First-principles data

A H interstitial defect next to substitutional Sr on the Hf site (H$_{\mathrm{i}}$–Sr$_{\mathrm{Hf}}$) in ferroelectric orthorhombic hafnium oxide (q = 0, S = 1/2, approximately C1 symmetry) was studied in r2SCAN on HSE06 geometries (remark: this charge is never the stable one; the electron may be partly the host's own), where its total spin population on the H atoms equals 0.00 electrons, its total spin population on the Hf atoms equals -0.02 electrons, its total spin population on the O atoms equals 1.00 electrons and its total spin population on the Sr atoms equals 0.02 electrons.